* Y2IrSi2 (space group P4/mbm), (100) surface, 12.9 Å film: SCAN+rVV10 (remark: doubtful: it includes the strain energy of another functional's geometry) surface energy 1.77 J/m²
* Y2Ge5 (space group Pmmn): PET-OMat-S (machine-learned potential) lowest optical phonon at the zone centre (negative if imaginary) 29.10 cm⁻¹
* monoclinic Ti5MgN6 (space group C2/m), (010)-oriented surface, 13.4 Å slab: DFT (PBEsol) density of states within about 0.2 eV of the Fermi level 0.362 states/eV per atom
* Y5TeSe5 (space group P-1): DFT (PBEsol) density of states within about 0.4 eV of the Fermi level 0.350 states/eV per atom
* tetragonal Ga4ZnIr3Ca2 (space group P-4m2), neutral C_{i}, 30-atom host supercell, chemical potentials taken from the elemental phases: PET-OMat-S (machine-learned potential) (remark: doubtful) formation energy 1.72 eV
* inverse trirutile V2WO6: r2SCAN meta-GGA lattice constant a 4.622 Å, lattice constant c 8.862 Å; vs observed: a = 4.629, c = 8.912 Å (trirutile, X-ray powder diffraction)
* K2UF6 (space group P-62m), (10-10) surface, 22.7 Å film: HISS largest spin moment on one atom 1.707 μB
* Mg8SiSn3 (space group Pm-3m), Ga substituting for Sn, 1 in 6: HSE06 hybrid DFT computed gap between filled and empty levels 0.000 eV